Computed values

[HSE06] α-quartz GeO2 [No. 152], Si-on-Ge substitution complexed with a F-on-O substitution, q = 0, S = 1/2, approximately C1 symmetry (remark: this charge is never the stable one): total spin-up minus spin-down population of the F atoms = 0.09 electrons, total spin-up minus spin-down population of the Ge atoms = 0.52 electrons, total spin-up minus spin-down population of the O atoms = 0.39 electrons, total spin-up minus spin-down population of the Si atoms = 0.00 electrons
[HSE06] beta-Ga2O3 [No. 12], Fe-on-Ga substitution complexed with a F-on-O substitution, charge 0, spin 2, on the O site with 3 Ga at a mean 1.91 Å and the Ga site with 6 O at a mean 2.00 Å, about C1 symmetry: total spin-up minus spin-down population of the F atoms = 0.03 electrons, total spin-up minus spin-down population of the Fe atoms = 3.70 electrons, total spin-up minus spin-down population of the Ga atoms = 0.02 electrons, total spin-up minus spin-down population of the O atoms = 0.25 electrons
[PBEsol on HSE06 geometries] zircon-type HfSiO4, Y-on-Hf substitution complexed with a F-on-O substitution, charge state -1, total spin 1/2, point group approx. Cs (remark: this charge is never the stable one): total spin-up minus spin-down population of the F atoms = 0.00 electrons, total spin-up minus spin-down population of the Hf atoms = 0.09 electrons, total spin-up minus spin-down population of the O atoms = 0.42 electrons, total spin-up minus spin-down population of the Si atoms = 0.49 electrons, total spin-up minus spin-down population of the Y atoms = 0.00 electrons